{"compound": "tetragonal InAuSb2", "space_group": "#115", "method": "r2SCAN", "electronic density of states near the Fermi level (within about 0.2 eV) [states/eV per atom]": 0.464}
{"compound": "rhombohedral AlVCl6", "space_group": "#148", "method": "r2SCAN", "maximum zone-centre phonon frequency ω_max of the modelled cell [cm⁻¹]": 338.9, "maximum atom-resolved spin moment [Bohr magnetons]": 1.842, "mixing energy relative to VCl3 and AlCl3 in the R-3c structure [meV/atom]": 1.815}
{"compound": "HfMoSi2C4", "space_group": "P3m1", "system": "+2% biaxial strain in the (0001) plane", "method": "LDA+SOC", "remark": "doubtful: the average over energy may be far from the value at the Fermi level itself, and can even change the other way", "electronic density of states near the Fermi level (within about 0.2 eV) [states/eV per atom]": 0.335}
{"compound": "cubic Au3In", "space_group": "#221", "method": "LDA", "electronic density of states near the Fermi level (within about 0.2 eV) [states/eV per atom]": 0.326, "mean Fermi velocity ⟨vF⟩ [10⁵ m/s]": 11.25}
{"compound": "cubic Ni2Sn", "space_group": "#227", "method": "HSE06", "formation energy per atom [eV atom⁻¹]": 0.04}
{"compound": "orthorhombic bismuth oxyselenide", "space_group": "#71", "method": "r2SCAN+D4", "calculated min. direct gap [eV]": 1.464}
{"compound": "orthorhombic PtPd2", "space_group": "#63", "system": "-4.5% strain along [001], no Poisson relaxation", "method": "r2SCAN", "average nearest-neighbor distance [Å]": 2.691, "shortest Pt nearest-neighbour distance [Å]": 2.682, "first-shell Pt bond distance (max.) [Å]": 2.802}
{"compound": "orthorhombic Ga2Al3As3Sb2", "space_group": "#44", "system": "(001) plane strained biaxially by +3%", "method": "HSE06", "calculated bandgap [eV]": 1.19}
{"compound": "tetragonal CsAgMgTe2", "space_group": "#119", "method": "r2SCAN", "lattice parameter along the a axis [Å]": 4.608, "lattice parameter c [Å]": 16.00, "mass density [g/cc]": 5.087, "average nearest-neighbor distance [Å]": 3.088, "shortest Te nearest-neighbour distance [Å]": 2.862, "first-shell Te bond distance (max.) [Å]": 2.862}
{"compound": "orthorhombic Fe3CoNi", "space_group": "#63", "method": "r2SCAN", "remark": "doubtful: the cell and its end members may not have kept one structure", "mixing energy relative to Fe3Co2 and Fe3Ni2 in the Fmmm structure [meV/atom]": 52.48}
{"compound": "Be2ZnSe2Te", "space_group": "I-4m2", "method": "r2SCAN", "mean atomic volume [Å3/atom]": 20.8}
{"compound": "cubic Hf2IrRh", "space_group": "#225", "system": "same cell size and shape as Y2IrRh", "method": "r2SCAN+D3(BJ)-ATM", "electronic density of states near the Fermi level (within about 0.2 eV) [states/eV per atom]": 0.864, "mean Fermi velocity ⟨vF⟩ [10⁵ m/s]": 4.562}
{"compound": "tetragonal Ta3W2Mo", "space_group": "#123", "method": "MS-B86bl", "calculated bandgap [eV]": 0.00}
{"compound": "monoclinic WTiN", "space_group": "#12", "method": "v2-sregTM", "electronic density of states near the Fermi level (within about 0.2 eV) [states/eV per atom]": 0.625}
{"compound": "tetragonal Cs2RbTlCl4", "space_group": "#139", "system": "uniaxial strain ε = -2% along [001]", "method": "r2SCAN+D3(BJ)-ATM", "mean atomic volume [Å3/atom]": 37.7}
{"compound": "monoclinic Zn3In3As2PTe3", "space_group": "#8", "method": "vdW-DF2", "mixing energy relative to ZnInAsTe and ZnInPTe in the R3m structure [meV/atom]": 0.144}
{"compound": "Ba2HfPtO6", "space_group": "Fm-3m", "method": "MS0", "mean atomic volume [Å3/atom]": 13.7}
{"compound": "cubic TiIrZnAl", "space_group": "#216", "method": "PBEsol", "remark": "doubtful", "mean electronic dielectric constant ε∞": 27.55, "direction-averaged n(0)": 5.248}
{"compound": "tetragonal scandium tantalate", "space_group": "#119", "system": "uniaxial strain ε = -0.75% along [001]", "method": "LDA", "mean atomic volume [Å3/atom]": 12.7}
{"compound": "cubic Cr6PdPtN2", "space_group": "#225", "system": "[001]–[110] shear strain: +2.25%", "method": "HSE06", "net magnetization [Bohr magnetons per atom]": 1.36}
{"compound": "rhombohedral LaScP2", "space_group": "#166", "method": "LAK", "electronic density of states near the Fermi level (within about 0.2 eV) [states/eV per atom]": 0.054}
{"compound": "YAu2Al2", "space_group": "I4/mmm", "method": "LDA", "mean atomic volume [Å3/atom]": 18.9}
{"compound": "tetragonal BaAuPb3", "space_group": "#107", "system": "same cell size and shape as BaAuIn3", "method": "PBEsol", "electronic density of states near the Fermi level (within about 0.2 eV) [states/eV per atom]": 0.450}
{"compound": "tetragonal Mg2HfZn3", "space_group": "#123", "method": "r2SCAN", "lattice parameter along the a axis [Å]": 3.174, "lattice parameter c [Å]": 10.30, "mass density [g/cc]": 6.773, "average nearest-neighbor distance [Å]": 2.816}